Compound  System  Theory  Ga–C distance (bond broken in the reaction) [angstrom]  Mayer bond index of the Ga-C bond that the reaction cleaves  Si–Cl distance (bond broken in the reaction) [angstrom]  Mayer bond index of the Si-Cl bond that the reaction cleaves  Ga–Cl distance (bond formed in the reaction) [angstrom]  Ga-Cl MBO (bond formed on reaction)
pre-reaction complex of the gas-phase ligand exchange Ga(C2H5)3 + SiCl(CH3)3 → Ga(C2H5)2Cl + Si(CH2CH3)(CH3)3  spin multiplicity 1  ωB97X-D3(BJ)  1.99  0.99  2.11  0.95  2.71  0.20